{"compound": "ZrHf₂O₆", "space_group": "P-3m1, No. 164", "method": "LDA (VWN)", "reciprocal of the direction-averaged inverse hole effective mass [m₀]": 0.714}
{"compound": "zinc-blende ZnSe", "system": "+2.4% uniaxial strain along [110], other dimensions held", "method": "PBEsol", "reciprocal of the direction-averaged inverse hole effective mass [m₀]": 0.211, "E_strain [meV atom⁻¹]": 3.975, "uniaxial normal stress (compression negative) [GPa]": 2.514, "experiment": "unstrained ZnSe (zincblende, F-43m): hole mass 0.6 m_e (300 K)"}
{"compound": "CdZnBe₂O₄", "space_group": "Pm, No. 6", "method": "PBEsol", "remark": "doubtful", "reciprocal of the direction-averaged inverse hole effective mass [m₀]": 0.953}
{"compound": "In6P5As", "space_group": "C222", "system": "+2.4% biaxial strain in the (001) plane, other dimensions held", "method": "r2SCAN+D3(BJ)", "reciprocal of the direction-averaged inverse hole effective mass [m₀]": 0.104}
{"compound": "AsB₃O₆", "space_group": "C2, No. 5", "system": "+1% uniaxial strain along [001]", "method": "r2SCAN", "reciprocal of the direction-averaged inverse hole effective mass [m₀]": 3.387, "E_strain [meV atom⁻¹]": 0.379, "uniaxial normal stress (compression negative) [GPa]": 1.676}
{"compound": "Cd3MgZn2O6", "space_group": "P31m", "method": "PBEsol", "remark": "doubtful: the gap is so narrow that the bands may be inverted", "reciprocal of the direction-averaged inverse hole effective mass [m₀]": 0.259}
{"compound": "ordered LiCl₀.₈Br₀.₂", "space_group": "I4/mmm, No. 139", "system": "at 12 GPa", "method": "r2SCAN+rVV10", "reciprocal of the direction-averaged inverse hole effective mass [m₀]": 0.792}
{"compound": "ordered Ga₀.₅Al₁.₅O₃", "space_group": "R3, No. 146", "method": "PBE+D3(BJ)", "reciprocal of the direction-averaged inverse hole effective mass [m₀]": 1.886}
{"compound": "ordered Ga₀.₂₅Al₀.₇₅N", "space_group": "P-4m2, No. 115", "system": "-2.4% biaxial strain in the (110) plane", "method": "TASK", "remark": "doubtful", "reciprocal of the direction-averaged inverse hole effective mass [m₀]": 0.692}
{"compound": "Cd₂Zn₃MgO₆", "space_group": "Cm, No. 8", "method": "PW91", "reciprocal of the direction-averaged inverse hole effective mass [m₀]": 0.435}
{"compound": "SnPtS4", "space_group": "C2/m", "system": "+3% biaxial strain in the (001) plane, other dimensions held", "method": "optB88-vdW", "remark": "doubtful", "reciprocal of the direction-averaged inverse hole effective mass [m₀]": 0.655}
{"compound": "NbTaLiCsO₆", "space_group": "R3m, No. 160", "method": "PBEsol", "reciprocal of the direction-averaged inverse hole effective mass [m₀]": 1.663}